{"compound": "4H-carborundum", "space_group": "#186", "system": "Ti-for-Si substitution adjacent to a Cl-for-C substitution, 4H structure, defect charge 0, electron spin 1/2, C and Si lattice sites both quasicubic, nearly Cs-symmetric", "method": "r²SCAN on HSE06 geometries", "remark": "the ground state is unsure", "total spin population on the C atoms [electrons]": 0.12, "total spin population on the Cl atoms [electrons]": 0.03, "total spin population on the Si atoms [electrons]": 0.15, "total spin population on the Ti atoms [electrons]": 0.70}